First-principles data

Within r2SCAN+rVV10 shifted to the HSE06 gap, CsAuI2Br2 in P21/c, no. 14 is found to have a calculated onset above band gap of 0.08 eV, an onset of direct absorption at 10 per μm of 1.81 eV, a direct absorption at 589 nm of 30 per μm and an efficiency of an ideal solar cell 0.5 μm thick by direct absorption of 26.4 %.

CoZr6N4 in Cmcm, no. 63 was studied in r2SCAN meta-GGA, where its electrons per atom (filled shells, Co 3d) equals 7.8, its band centre from the Fermi level (filled shells, Co 3d) equals -2.12 eV, its electrons per atom (filled shells, Zr 4d) equals 2.7, its band centre from the Fermi level (filled shells, Zr 4d) equals -3.09 eV, its electrons per atom (filled shells, N 2p) equals 4.1 and its band centre from the Fermi level (filled shells, N 2p) equals -5.12 eV.

Within r2SCAN meta-GGA, Ti6Al2O in Fm-3m is found to have an elastic constant (C11) of 179 GPa, an elastic constant (C12) of 124 GPa and an elastic constant (C44) of 110 GPa.

UBrCl2 in Cmcm, no. 63 was studied in r2SCAN+rVV10 shifted to the HSE06 gap, where its refractive index at 589 nm (along a) equals 2.29, its refractive index at 589 nm (along b) equals 2.11 and its refractive index at 589 nm (along c) equals 2.11.

LuPtSn in P-62m was studied in r2SCAN meta-GGA, where its electrons per atom (filled shells, Sn 5s) equals 1.3, its band centre from the Fermi level (filled shells, Sn 5s) equals -8.17 eV, its electrons per atom (filled shells, Sn 5p) equals 2.9 and its band centre from the Fermi level (filled shells, Sn 5p) equals -3.43 eV.

Within r2SCAN meta-GGA, L10 FeNi in P4/mmm, no. 123 is found to have a site moments (Fe) of 2.95 μB and a site moments (Ni) of 0.76 μB. In the lab, Fe0.5Ni0.5 (alloy, Fm-3m) shows an ordered moment of 2.6 μB (for Fe, neutron diffraction and magnetometry) and an ordered moment of 0.67 μB (for Ni, neutron diffraction and magnetometry).

Within r2SCAN meta-GGA, Sc3Ag2Zn9 in Immm, no. 71 is found to have a volume of 16.6 Å³ per atom.

AgTe2 in Pnnm, no. 58 was studied in r2SCAN+rVV10, where its bulk modulus equals 50 GPa.